Calculated properties

| crystal | system | theory | remark | Sb 3d core-level shift (CLS) referenced to the ideal bulk crystal [eV] |
|---|---|---|---|---|
| gallium antimonide GaSb | vacancy on the antimony sublattice, charge +1, atom: Sb with 4 Ga at 2.61 to 2.69 Å, 4.4 Å from the defect | HSE06 ΔSCF on r2SCAN geometries | such values missed their lab check, which had only other elements; one k-point can split like atoms by about 0.3 eV | 0.29 |